formula & space group & case & method & result \\
\hline
YFeCu & Imma & +2% biaxial strain in the (001) plane & DFT (PBE) & longest Y bond length in the first coordination shell 3.223 Å; relative change in the (001) interplanar spacing -2.128 % \\
yttrium orthoaluminate & Imma & [001] axis strained uniaxially by +0.75% & DFT (PBEsol) & longest Y bond length in the first coordination shell 2.327 Å; average strain perpendicular to the loading direction -0.210 % \\
La3YO6 & Cm & (001) plane strained biaxially by +2% & DFT (PBEsol) & longest Y bond length in the first coordination shell 2.831 Å; relative change in the (001) interplanar spacing -1.037 % \\
YInGa2N4 & Pmmm & at 10 GPa & DFT (PBEsol) & longest Y bond length in the first coordination shell 2.260 Å; relative volume variation -4.839 % \\